compound  space group  case  theory  result
Bi4P3Se  Pm  -  r²SCAN  cell volume per atom 26.7 A^3/atom
1T-platinum disulfide  -  biaxially strained by +1% in the (10-10) plane  HSE06+D3  calculated smallest direct gap 1.669 eV; E_strain 1.225 meV atom⁻¹; average in-plane stress (tensile positive) 1.175 GPa